Calculated properties

| crystal | symmetry | method | result |
|---|---|---|---|
| aluminum orthoarsenate | I-4 | Boltzmann equation in r²SCAN | off-diagonal fraction κ_OD/κ_L at 300 K (BTE, r2SCAN) 2.91 %; ratio of maximum to minimum directional lattice thermal conductivity at 300 K from the Boltzmann transport equation with the r2SCAN functional 1.55; 300 K lattice thermal conductivity (LTC) in the lowest-κ direction from r2SCAN Boltzmann transport calculations 5.42 W/m·K; mean relative phonon linewidth at 300 K (BTE, r2SCAN) 2.50 %; BTE-calculated mean phonon thermal conductivity κ_ph at 300 K using the r²SCAN functional 7.40 W/m·K; average lattice thermal conductivity at 300 K for a grain size of 20 nm (r2SCAN) 4.1 W/m·K |
| ZrSn2O6 | P-31m | Boltzmann equation in r²SCAN | off-diagonal fraction κ_OD/κ_L at 300 K (BTE, r2SCAN) 1.83 %; ratio of maximum to minimum directional lattice thermal conductivity at 300 K from the Boltzmann transport equation with the r2SCAN functional 1.13; 300 K lattice thermal conductivity (LTC) in the lowest-κ direction from r2SCAN Boltzmann transport calculations 15.59 W/m·K; mean relative phonon linewidth at 300 K (BTE, r2SCAN) 1.13 %; average κ_L (r2SCAN, 300 K) 17.0 W/m·K |